DFT results

formula  space group  functional  density of states within about 0.4 eV of the Fermi energy [states/eV per atom]
Pt3Al  Pm-3m  hybrid DFT (HSE06)  0.481